DFT results

HISS gives O vacancy with added N near the amorphous Al2O3/amorphous InGaZnO4 interface (2.5 Å into the a-InGaZnO4 from interface 2) (remark: one site in one model; shallow levels aren't counted; includes a wider rearrangement of the stack) a stable charge with the Fermi level at the VBM of amorphous InGaZnO4 of 3 e and a stable charge with the Fermi level at the CBM of amorphous InGaZnO4 of -1 e.

TASK gives O vacancy near the amorphous SiO2/amorphous InGaZnO4 interface (a-SiO2 side, 3.2 Å from interface 1, site with 2 Si nearest neighbors) (remark: one site in one model; shallow levels aren't counted; includes a wider rearrangement of the stack) a stable charge with the Fermi level at the VBM of amorphous InGaZnO4 of 2 e and a stable charge with the Fermi level at the CBM of amorphous InGaZnO4 of 0.00 e.